Calculated properties

## amorphous SiO2 with 4.1×10¹⁴ OH/cm², methoxo(methyl)bis(methylcyclopentadienyl)hafnium adsorbed on a full inhibitor layer of butylphosphonic acid (bound by BuPO3H2 + OH* → PC4H10O3* + H2O; 3.4 per nm²), less one molecule per cell,, 1.45 nm² periodic slab model
r²SCAN+rVV10 results
remark: not checked against measurements; a better pose may have been missed; one patch of a glass that a learned potential made; the slab has a lower form
energy change on adsorption of the intact molecule (negative if bound): -0.85 eV